First-principles data

compound  space group  functional  result
Sr₅AgO₆  C2/m  r²SCAN  magnetic moment 0.00 μB per atom
C₁₅H₁₆Br₂Cl₂O₄V  P2/c  r2SCAN+rVV10  mean Bader charge (V) 1.57 e; mean Bader charge (H) 0.11 e; mean Bader charge (C) 0.20 e; mean Bader charge (O) -1.19 e; mean Bader charge (Br) -0.57 e; mean Bader charge (Cl) -0.25 e
SmBi  Fm-3m  r2SCAN+rVV10  colour CIELAB (L*) 70; colour CIELAB (a*) 0.00; colour CIELAB (b*) -1; colour CIELAB (C*) 1
Mg₆Pd₅Bi  Immm  r²SCAN  electrons per atom (filled shells, Pd 4d) 9.7; band centre from the Fermi level (filled shells, Pd 4d) -3.05 eV; electrons per atom (filled shells, Bi 6s) 1.9; band centre from the Fermi level (filled shells, Bi 6s) -11.45 eV; electrons per atom (filled shells, Bi 6p) 4.3; band centre from the Fermi level (filled shells, Bi 6p) -3.53 eV
Zr₂CoPt  Pmc2₁  r²SCAN  log moment slope with log volume 3.98; hydrostatic bulk modulus 149 GPa
Cs₂MnF₅  P4/mmm  r2SCAN+U  quadrupole coupling size (Mn) 43.8 MHz; highest NQR line (Mn) 13.1 MHz
Ca2PdPt4Sn3  P-4m2  r²SCAN  absorption of a small sphere in water (400 to 700 nm) 24 μm²/μm³; absorption of a small sphere in water (700 to 1350 nm) 5.7 μm²/μm³
potassium nonachlorodimolybdate(III)  P6₃/m  r2SCAN+U+rVV10  electron density of states mass 5.0 m_e; effective density of conduction states at 300 K 2.8e+20 per cm³; distance to the next conduction band of its spin 0.00 eV; hole mass 7.1 m_e; hole density of states mass 12 m_e; effective density of valence states at 300 K 1.1e+21 per cm³
Ba₄PtGa₃  Pmm2  r²SCAN  interband ε2 (3 eV) 7.4; interband ε2 (5 eV) 4.6
Y2ZrRu3  Cmmm  r²SCAN  field gradient Vzz (Zr) 0.90 ×10²¹ V/m²; field gradient's asymmetry (Zr) 0.13; quadrupole coupling size (Zr) 3.85 MHz; highest NQR line (Zr) 1.15 MHz
C₉H₁₀BrNO  Cc  r2SCAN+rVV10  hole mass (at 3° from a) 2.5 m_e; hole mass (at 3° from the normal to the ab plane) 22 m_e; hole mass (along b) 44 m_e
La₂Ru₂Al₃  C2/m  r²SCAN  electrons per atom (filled shells, La 5d) 2.2; band centre from the Fermi level (filled shells, La 5d) -2.30 eV; electrons per atom (filled shells, La 4f) 0.2; band centre from the Fermi level (filled shells, La 4f) -1.43 eV; electrons per atom (filled shells, Ru 4d) 7.6; band centre from the Fermi level (filled shells, Ru 4d) -2.06 eV
Sc₄Pt₅In  P4/mmm  r²SCAN  reflectance (450 nm) 27 %; reflectance (550 nm) 53 %; reflectance (633 nm) 61 %; reflectance (650 nm) 62 %
La₇VO₇Se₅  Cmcm  r²SCAN  bulk modulus 77 GPa
RbLaTa2O7  P4/mmm  r²SCAN  electron effective mass 0.57 electron masses
Tl₂RuCl₂F₄  P-1  r²SCAN  hole mass (at 12° from [101]) 6.9 m_e; hole mass (at 6° from the normal to the ac plane) 19 m_e